First-principles data

We ran r²SCAN+rVV10 with HSE06 band edges on a Fe_i center in trigonal tellurium (remark: an unsure finite-size correction; a lower state may be missing; spin-orbit coupling matters here, and is left out; less sure for a partly filled d or f shell; a charge may not be stable; this method missed its lab check) and found that its (+2/+1) defect level above the top of the valence band is 0.08 eV and its (+2/+1) defect level below the bottom of the conduction band is 0.53 eV.
When KNbO3 perovskite ((110)-oriented film under 0% biaxial strain, space group R3m) is calculated with r²SCAN+rVV10 (remark: not checked against measurements; one mode may be slightly unstable), the average K bond length is 2.828 Å, the length of the shortest bond to any potassium atom is 2.754 Å, the effective number of nearest neighbors around K is 11.8, the maximum displacement of potassium atoms from their ideal sites is 0.10 Å, the average Nb bond length is 1.969 Å and the length of the shortest bond to any niobium atom is 1.897 Å.
We ran r²SCAN ΔSCF on a Ga atom (with a share of the trapped electrons; neighbours O at 1.85, 1.88 and 1.95 Å; nearest metal Zn at 2.50 Å; 1.69 Å from the defect) at an O vacancy with one H 2.2 Å away (charge -1; as H on metal; the missing O was bonded to 1 Ga and 2 Zn; the metals nearest to the vacant site are Zn at 1.6 Å, Ga at 1.7 Å, Zn at 1.7 Å, Zn at 2.7 Å and Zn at 3.3 Å) in amorphous InGaZnO4 (remark: not checked against measurements; a learned potential made the glass; it may ionize in a larger cell; metals trap two of the electrons, and in HSE06 such forms are almost never as stable as charge +1; without the cell's charged background, about 0.2 eV higher per unit of positive charge) and found that its Ga 2p BE shift vs. mean Ga BE of the defect-free film is -0.81 eV.
When an ordered monolayer of the sulfonic acid C6H6O3S (R-SO3H → RSO3* + H*, R = phenyl, H* on a surface anion) on bare monoclinic HfO2(001) substrate is calculated with rev-vdW-DF2 (remark: not checked against measurements; the surface may rebuild to a lower form; a small difference, which magnifies errors; at one density or more, includes a rearrangement of the surface), the grafting energy per additional molecule between grafting densities of 2.53 and 3.79 nm⁻² (negative = favourable) is -2.5 eV.